Ge(100)-2×1 with each dimer capped by one OH and one H and all OH aligned along one side of the row, etch step (*Ge)2(*GeH)Ge(OH) + H2O(g) → (*Ge)(*GeH)Ge(OH)2 + *GeH (H2O breaking the Ge-Ge back bond), at the Ge coordinated before reaction to one O (1.80 Å) and three Ge (2.44, 2.45, 2.52 Å), the 2.45 Å bond breaking, 1.28 nm² cell by r2SCAN+rVV10 -> r(Ge–O) (newly formed bond, product) 1.78 Å, r(Ge–H) (newly formed bond, product) 1.54 Å